Ruddlesden-Popper Sr3Ti2O7 with 2 Sr replaced by La and 2 Ti replaced by Sc per 2 formula units, most stable ordering found, fully relaxed to zero stress, space group P-1, a ≤ b in the undistorted Ruddlesden-Popper cell by r2SCAN+rVV10 (remark: this method missed its lab check) => soft-mode share of the ionic permittivity along c 0.18
3C-SiC (F-43m, cubic), interstitial iron diffusion, path: the lowest for long-range travel, charge +2 by PBEsol (remark: a change of spin could lower the barrier; not checked against measurements) => migration barrier 3.06 eV, migration volume (positive if pressure raises the barrier) 7.8 Å³, slope of the migration barrier with tensile biaxial strain in the (001) plane (minimum over orientations) -149 meV/%, slope of the migration barrier with tensile biaxial strain in the (001) plane (maximum over orientations) -123 meV/%, slope of the migration barrier with tensile strain under uniaxial stress along [110] (minimum over orientations) -161 meV/%, slope of the migration barrier with tensile strain under uniaxial stress along [110] (maximum over orientations) 6 meV/%